gaseous BrF, name: bromine monofluoride by ωB97X-D3(BJ) -> charge on the Br atom from Hirshfeld population analysis (HPA) 0.13 e, charge on the F atom from Hirshfeld population analysis (HPA) -0.13 e